DFT results

CdSiNSb(11-20) surface (P3m1), d_slab = 3.9 Å
functional: DFT-PBE
calculated smallest direct gap: 1.755 eV

Ni7Si4 (P-6m2)
functional: DFT-PBEsol
lattice constant a: 3.824 Å
lattice constant c: 9.685 Å

TiNbSi2(010) surface (Cmmm), d_slab = 4.5 Å
functional: DFT-PBEsol
work function: 3.76 eV

Al5PAs3Sb (R3m)
functional: DFT-PBE
bulk modulus: 65 GPa

SiSn(100) surface (Pmma), 12.4 Å film with H-terminated surfaces
functional: DFT (LDA)
electron affinity: 3.82 eV

Sn3SiC4 (P-43m)
functional: DFT-PBE
Vickers hardness (empirical estimate): 15.15 GPa
longitudinal speed of sound in a polycrystal: 6.742 km/s
transverse speed of sound in a polycrystal: 4.053 km/s
elastic Debye temperature: 545.0 K

EuGe2-type CaSi2 (P-3m1), (11-20) surface, 3.9 Å film
functional: PBE+D4
work function: 4.27 eV

RuWO5 (Amm2)
functional: DFT-PBEsol
bulk modulus: 218 GPa

LiNbO3-type ZnSnO3 (R3c), Ga substituting for Sn, 1 in 8
functional: DFT-PBEsol
calculated widest gap near the Fermi level: 1.320 eV
calculated gap between filled and empty levels: 0.000 eV
lab value: undoped ZnSnO3 (R3c): band gap 3.4 eV

KNaBi8O12I2 (Immm)
functional: DFT-PBEsol
remark: doubtful
hole mass (harmonic mean over directions): 1.515 m_e

HfTiS4 (P2/m), freestanding sheet, layer count 1
functional: DFT-PBEsol
electron affinity: 5.71 eV

Al2NP (R3m)
functional: PBE+D3(BJ)
lattice constant a: 3.442 Å
lattice constant c: 17.36 Å

In5AlAs6 (P1), lead-for-indium substitution (Pb_In) (site 2 of 5), 1 out of 20
functional: DFT-r2SCAN
lattice constant a: 4.278 Å
lattice constant b: 8.562 Å
lattice constant c: 9.586 Å
mean distance from the doped site to its 4 nearest neighbours: 2.763 Å
change in volume per atom: 1.143 %

tin (P6_3/mmc)
functional: DFT-PBEsol
density of states within about 0.4 eV of the Fermi level: 0.101 states/eV per atom

Cs2LiGaH4F2 (C2/m)
functional: DFT-PBEsol
formation energy: -1.12 eV/atom

CdMg3Te4 (Pm)
functional: PET-OMAD-S (machine-learned potential)
shear modulus (Hill average): 11.71 GPa
Young's modulus (Hill average): 31.74 GPa
highest zone-centre vibration of the computed cell: 262.2 cm⁻¹
Poisson's ratio (Hill average): 0.355
longitudinal speed of sound in a polycrystal: 3.483 km/s
transverse speed of sound in a polycrystal: 1.650 km/s